formula; symmetry; system; functional; remark; result
alpha-Na2UO4; -; -; r2SCAN+D4; -; theoretical direct band gap 2.150 eV
tetragonal Ce2PdIn8; P4/mmm; under 4 GPa; DFT (r2SCAN); -; "DOS near EF (about ±0.4 eV) 0.629 states/eV per atom; spin polarization P close to the Fermi level 36.61 %; maximum atom-resolved spin moment 0.856 μB"
trigonal TiNb3Se8; P-3m1; -; DFT-LDA; -; volume 20.1 Å³ per atom
MnP-type WP; Pnma; +1.5% uniaxial strain along [010]; DFT (PBEsol); -; "DOS near EF (about ±0.2 eV) 0.396 states/eV per atom; ΔE vs. the undeformed cell 2.536 meV atom⁻¹; uniaxial stress (tension positive) 3.814 GPa"
orthorhombic CSi5; C222; +4.5% biaxial strain in (010), no Poisson relaxation; DFT (PBEsol); -; "ΔE vs. the undeformed cell 51.61 meV atom⁻¹; mean biaxial stress (tension positive) 10.31 GPa"
tetragonal MoZrTi2O8; P422; under 1.5 GPa; CHGNet 0.3.0 (machine-learned potential); -; volume 10.6 Å³ per atom
trigonal PtNi3Ge2; P3m1; -; optPBE-vdW; -; theoretical energy gap 0.00 eV
orthorhombic NaGaSe2; Ibam; -; rev-vdW-DF2; -; volume 23.0 Å³ per atom
Cu3Au-type Pt3Sn; -; -; MVS; -; "DOS near EF (about ±0.2 eV) 0.284 states/eV per atom; average vF 3.249 10⁵ m/s"
orthorhombic Co5Si3; Cmmm; at the lattice parameters of Co5Ge3; DFT (PBEsol); -; "mean nearest-neighbor separation 2.383 Å; mean distance between the Si site and its first-shell neighbors 2.450 Å"
orthorhombic SeO2; P2_12_12_1; under 1 GPa; r2SCAN+D3(BJ); doubtful; orientationally averaged effective hole mass (harmonic average) 4.485 m_0
Ba2MgS2Br2; I4/mmm; +3.6% biaxial strain in the (001) plane, other dimensions held; DFT (r2SCAN); -; "ΔE vs. the undeformed cell 21.32 meV atom⁻¹; mean biaxial stress (tension positive) 3.050 GPa"
Rb2K2ZnP2; R-3m; +2.4% uniaxial strain along [1-100]; DFT (r2SCAN); -; volume 36.7 Å³ per atom
orthorhombic Hf2TiCrN4; Imma; -; DFT (PBEsol); -; volume 10.1 Å³ per atom
MgIr2N6; Cmmm; -; DFT (PBEsol); -; enthalpy of formation 0.89 eV atom⁻¹
monoclinic Pd2Ni3In2; C2/m; applied [100]–[010] shear of +3%; HSEsol; -; theoretical energy gap 0.00 eV
Co2In2SnSb; R3m; -; DFT-LDA; -; volume 18.6 Å³ per atom
monoclinic C4OS5; Pc; -; r2SCAN+D3(BJ); -; average electron effective mass 1.55 m_0
tetragonal Cu2CdSiSe4; I-42m; -; DFT (PBEsol); -; bulk modulus B 70 GPa
YNi4GaAl2; R-3m; -; DFT (PBEsol); -; volume 14.1 Å³ per atom
CS14; R-3m; at 1 GPa; HSE06+D3; -; volume change -10.88 %
tetragonal Ti2VAu; P4_2/mmc; -; DFT (PBEsol); -; theoretical energy gap 0.00 eV
rhombohedral Ac2SH4; R-3m; -; TM; -; average electron effective mass 0.60 m_0
TiSnO4; I-4m2; -; hybrid DFT (HSE06); -; "D_calc 5.089 g/cm³; mean nearest-neighbor separation 1.979 Å; a-axis lattice constant 3.840 Å; lattice parameter c 10.21 Å; average distance from the Sn site to its 6 nearest neighbors 2.040 Å"